gaseous Se(NH2), name: amidoselenium; binary-encounter-Bethe (BEB) theory on Hartree-Fock orbitals with an ωB97M-V threshold (remark: not checked against measurements; its ionization threshold is unsure); electron-impact TICS at 10 eV 0.343 Å²
gaseous FeH(CO), name: carbonylhydridoiron; binary-encounter-Bethe (BEB) theory on G0W0 levels//ωB97X-D3(BJ) (remark: not checked against measurements); electron-impact TICS at 10 eV 0.193 Å²; electron-impact TICS at 12 eV 0.741 Å²; electron-impact TICS at 15 eV 1.59 Å²; electron-impact TICS at 20 eV 3.03 Å²; electron-impact TICS at 30 eV 5.18 Å²; electron-impact TICS at 50 eV 7.03 Å²
gaseous WHF3, name: trifluorohydridotungsten; binary-encounter-Bethe (BEB) theory on G0W0 levels//ωB97X-D3(BJ) (remark: not checked against measurements); electron-impact TICS at 10 eV 0.111 Å²; electron-impact TICS at 12 eV 0.335 Å²; electron-impact TICS at 15 eV 0.807 Å²; electron-impact TICS at 20 eV 2.40 Å²; electron-impact TICS at 30 eV 5.08 Å²; electron-impact TICS at 50 eV 7.56 Å²
gaseous InMe3(PH3), name: trimethyl(phosphine)indium; binary-encounter-Bethe (BEB) theory on G0W0 levels//ωB97X-D3(BJ) (remark: not checked against measurements); electron-impact TICS at 10 eV 0.445 Å²; electron-impact TICS at 12 eV 1.38 Å²; electron-impact TICS at 15 eV 3.69 Å²; electron-impact TICS at 20 eV 8.39 Å²; electron-impact TICS at 30 eV 14.8 Å²; electron-impact TICS at 50 eV 19.5 Å²
gaseous Ni(CO)3, name: tricarbonylnickel; binary-encounter-Bethe (BEB) theory on Hartree-Fock orbitals with an ωB97M-V threshold (remark: not checked against measurements; its ionization threshold is unsure); electron-impact TICS at 10 eV 0.0980 Å²; electron-impact TICS at 12 eV 0.365 Å²; electron-impact TICS at 15 eV 0.864 Å²
gaseous SiHI2, name: diiodosilyl radical; binary-encounter-Bethe (BEB) theory on G0W0 levels//ωB97X-D3(BJ) (remark: not checked against measurements); electron-impact TICS at 10 eV 0.251 Å²; electron-impact TICS at 12 eV 1.78 Å²; electron-impact TICS at 15 eV 4.78 Å²; electron-impact TICS at 20 eV 8.69 Å²; electron-impact TICS at 30 eV 13.1 Å²; electron-impact TICS at 50 eV 15.2 Å²
gaseous BMe2(acac), name: (acetylacetonato)dimethylborane; binary-encounter-Bethe (BEB) theory on Hartree-Fock orbitals with an ωB97M-V threshold (remark: not checked against measurements); electron-impact TICS at 10 eV 0.206 Å²; electron-impact TICS at 12 eV 0.602 Å²; electron-impact TICS at 15 eV 2.03 Å²; electron-impact TICS at 20 eV 6.20 Å²; electron-impact TICS at 30 eV 13.1 Å²; electron-impact TICS at 50 eV 19.3 Å²
gaseous WHCl, name: chlorohydridotungsten; binary-encounter-Bethe (BEB) theory on G0W0 levels//ωB97X-D3(BJ) (remark: not checked against measurements); electron-impact TICS at 10 eV 0.408 Å²; electron-impact TICS at 12 eV 1.14 Å²; electron-impact TICS at 15 eV 3.00 Å²; electron-impact TICS at 20 eV 5.61 Å²; electron-impact TICS at 30 eV 8.54 Å²; electron-impact TICS at 50 eV 10.3 Å²
gaseous AlMe2(NH2), name: amidodimethylaluminium; binary-encounter-Bethe (BEB) theory on Hartree-Fock orbitals with an ωB97M-V threshold (remark: not checked against measurements); electron-impact TICS at 10 eV 0.0425 Å²; electron-impact TICS at 12 eV 0.484 Å²; electron-impact TICS at 15 eV 1.61 Å²
gaseous RuHCl, name: chlorohydridoruthenium; binary-encounter-Bethe (BEB) theory on Hartree-Fock orbitals with an ωB97M-V threshold (remark: not checked against measurements; a ground state's spin is unsure); electron-impact TICS at 10 eV 0.00138 Å²; electron-impact TICS at 12 eV 0.281 Å²
gaseous PbI2, name: lead diiodide; binary-encounter-Bethe (BEB) theory on G0W0 levels//ωB97X-D3(BJ) (remark: not checked against measurements; too low, as an outer core shell is left out); electron-impact TICS at 10 eV 0.524 Å²; electron-impact TICS at 12 eV 2.94 Å²; electron-impact TICS at 15 eV 6.40 Å²; electron-impact TICS at 20 eV 10.5 Å²; electron-impact TICS at 30 eV 14.8 Å²; electron-impact TICS at 50 eV 16.6 Å²
gaseous AlCl(OMe), name: chloro(methoxo)aluminium; binary-encounter-Bethe (BEB) theory on G0W0 levels//ωB97X-D3(BJ) (remark: not checked against measurements); electron-impact TICS at 10 eV 0.141 Å²; electron-impact TICS at 12 eV 0.503 Å²; electron-impact TICS at 15 eV 1.90 Å²; electron-impact TICS at 20 eV 4.53 Å²; electron-impact TICS at 30 eV 8.04 Å²; electron-impact TICS at 50 eV 10.8 Å²
gaseous LaMeCl2, name: dichloro(methyl)lanthanum; binary-encounter-Bethe (BEB) theory on G0W0 levels//ωB97X-D3(BJ) (remark: not checked against measurements); electron-impact TICS at 10 eV 0.168 Å²; electron-impact TICS at 12 eV 0.964 Å²; electron-impact TICS at 15 eV 3.74 Å²; electron-impact TICS at 20 eV 7.72 Å²; electron-impact TICS at 30 eV 12.6 Å²; electron-impact TICS at 50 eV 16.2 Å²
gaseous MoFCl4, name: tetrachlorofluoromolybdenum; binary-encounter-Bethe (BEB) theory on G0W0 levels//ωB97X-D3(BJ) (remark: not checked against measurements); electron-impact TICS at 10 eV 0.0100 Å²; electron-impact TICS at 12 eV 0.266 Å²; electron-impact TICS at 15 eV 2.38 Å²; electron-impact TICS at 20 eV 6.94 Å²; electron-impact TICS at 30 eV 13.1 Å²; electron-impact TICS at 50 eV 18.0 Å²
gaseous PhSH, name: benzenethiol; binary-encounter-Bethe (BEB) theory on G0W0 levels//ωB97X-D3(BJ) (remark: not checked against measurements); electron-impact TICS at 10 eV 0.454 Å²; electron-impact TICS at 12 eV 1.37 Å²; electron-impact TICS at 15 eV 3.47 Å²; electron-impact TICS at 20 eV 7.43 Å²; electron-impact TICS at 30 eV 13.1 Å²; electron-impact TICS at 50 eV 17.4 Å²
gaseous CMe2, name: dimethylcarbon; binary-encounter-Bethe (BEB) theory on G0W0 levels//ωB97X-D3(BJ) (remark: not checked against measurements; a ground state's spin is unsure); electron-impact TICS at 10 eV 0.290 Å²; electron-impact TICS at 12 eV 0.661 Å²; electron-impact TICS at 15 eV 1.34 Å²; electron-impact TICS at 20 eV 3.24 Å²; electron-impact TICS at 30 eV 6.05 Å²; electron-impact TICS at 50 eV 8.28 Å²
gaseous SnO, name: tin monoxide; binary-encounter-Bethe (BEB) theory on Hartree-Fock orbitals with an ωB97M-V threshold (remark: not checked against measurements; its ionization threshold is unsure); electron-impact TICS at 10 eV 0.0344 Å²; electron-impact TICS at 12 eV 0.642 Å²; electron-impact TICS at 15 eV 1.59 Å²
gaseous InBr, name: indium monobromide; binary-encounter-Bethe (BEB) theory on G0W0 levels//ωB97X-D3(BJ) (remark: not checked against measurements); electron-impact TICS at 10 eV 0.169 Å²; electron-impact TICS at 12 eV 1.28 Å²; electron-impact TICS at 15 eV 3.01 Å²; electron-impact TICS at 20 eV 5.18 Å²; electron-impact TICS at 30 eV 7.56 Å²; electron-impact TICS at 50 eV 9.15 Å²
gaseous TiH3, name: titanium trihydride; binary-encounter-Bethe (BEB) theory on Hartree-Fock orbitals with an ωB97M-V threshold (remark: not checked against measurements); electron-impact TICS at 10 eV 0.0984 Å²; electron-impact TICS at 12 eV 0.405 Å²; electron-impact TICS at 15 eV 1.43 Å²; electron-impact TICS at 20 eV 2.88 Å²; electron-impact TICS at 30 eV 4.46 Å²; electron-impact TICS at 50 eV 5.34 Å²
gaseous OsS, name: osmium monosulfide; binary-encounter-Bethe (BEB) theory on G0W0 levels//ωB97X-D3(BJ) (remark: not checked against measurements); electron-impact TICS at 10 eV 0.500 Å²; electron-impact TICS at 12 eV 1.58 Å²; electron-impact TICS at 15 eV 3.58 Å²; electron-impact TICS at 20 eV 6.13 Å²; electron-impact TICS at 30 eV 9.07 Å²; electron-impact TICS at 50 eV 10.8 Å²
gaseous GeCl2(NMe2)2, name: dichlorobis(dimethylamino)germane; binary-encounter-Bethe (BEB) theory on G0W0 levels//ωB97X-D3(BJ) (remark: not checked against measurements); electron-impact TICS at 10 eV 0.232 Å²; electron-impact TICS at 12 eV 0.925 Å²; electron-impact TICS at 15 eV 3.64 Å²; electron-impact TICS at 20 eV 9.72 Å²; electron-impact TICS at 30 eV 18.4 Å²; electron-impact TICS at 50 eV 25.4 Å²
gaseous ZnMe(nBu), name: butyl(methyl)zinc; binary-encounter-Bethe (BEB) theory on G0W0 levels//ωB97X-D3(BJ) (remark: not checked against measurements); electron-impact TICS at 10 eV 0.158 Å²; electron-impact TICS at 12 eV 0.642 Å²; electron-impact TICS at 15 eV 2.59 Å²; electron-impact TICS at 20 eV 6.58 Å²; electron-impact TICS at 30 eV 12.4 Å²; electron-impact TICS at 50 eV 17.1 Å²
gaseous B(NHMe)3, name: tris(methylamino)borane; binary-encounter-Bethe (BEB) theory on G0W0 levels//ωB97X-D3(BJ) (remark: not checked against measurements); electron-impact TICS at 10 eV 0.486 Å²; electron-impact TICS at 12 eV 1.26 Å²; electron-impact TICS at 15 eV 2.89 Å²; electron-impact TICS at 20 eV 7.01 Å²; electron-impact TICS at 30 eV 13.1 Å²; electron-impact TICS at 50 eV 18.1 Å²
gaseous Mg(tBu)Cl, name: (tert-butyl)chloromagnesium; binary-encounter-Bethe (BEB) theory on G0W0 levels//ωB97X-D3(BJ) (remark: not checked against measurements); electron-impact TICS at 10 eV 0.289 Å²; electron-impact TICS at 12 eV 0.905 Å²; electron-impact TICS at 15 eV 3.22 Å²; electron-impact TICS at 20 eV 7.71 Å²; electron-impact TICS at 30 eV 13.6 Å²; electron-impact TICS at 50 eV 17.9 Å²